{"formula": "MoCu₃", "sg": "#221", "case": "in the unit cell of MoZn₃", "xc": "PBEsol+DMFT", "largest lasting moment of a d shell in the paramagnet [μB]": 1.854, "largest instantaneous moment of a d shell [μB]": 2.532}
{"formula": "SrPdAuAg", "sg": "#119", "xc": "r2SCAN", "volume [Å³ per atom]": 20.6}
{"formula": "ordered InP₀.₇₅As₀.₂₅", "sg": "#156", "xc": "MS0", "hole mass (harmonic mean over directions) [m_e]": 0.146}
{"formula": "Sc₂GaN₃", "sg": "#139", "xc": "HSE06", "lattice constant a [Å]": 3.134, "lattice constant c [Å]": 13.13, "density [g/cm³]": 5.193, "mean distance to the nearest neighbour [Å]": 2.139, "shortest distance from Ga to its first shell of neighbours [Å]": 2.142, "longest distance from Ga to its first shell of neighbours [Å]": 2.216}